DFT results

We ran r²SCAN with HSE06 band edges on the strontium vacancy (V$_{\mathrm{Sr}}$) in Sr$_2$MgTeO$_6$ (C2/m, #12) (at the allowed chemical potentials that minimize its formation energy) and found that its E$_f$(q = +1, E$_F$ = E$_{VBM}$) is 3.77 eV, its E$_f$(q = -1, E$_F$ = E$_{VBM}$) is 4.54 eV and its E$_f$(q = -2, E$_F$ = E$_{VBM}$) is 5.89 eV.
We ran r²SCAN with HSE06 band edges on the fluorine vacancy (V$_{\mathrm{F}}$) in KY$_3$F$_{10}$ (Fm$\bar{3}$m, #225) (48h site at (0, 0.17, 0.17), under the most favorable growth conditions for the defect) (remark: further charges may be stable) and found that its E$_f$(q = +1, E$_F$ = E$_{VBM}$) is -6.48 eV, its E$_f$(q = 0, E$_F$ = E$_{VBM}$) is 0.85 eV and its E$_f$(q = -1, E$_F$ = E$_{VBM}$) is 8.98 eV.